Calculated properties

NbSe$_{2}$, two-dimensional crystal by PBE+D3(BJ) -> ΔH$_{f}$ -0.7 eV/atom
KTlTeCl6 (F-43m), 1 + 1 superlattice by LDA -> mean atomic volume 26 A^3/atom
monoclinic HfSn$_{3}$S$_{8}$ (Cm) by optB88-vdW -> mean atomic volume 24 A^3/atom
rhombohedral CdZnSeTe (R3m) by RPBE+D3 -> calculated E$_{g}$ 0.8 eV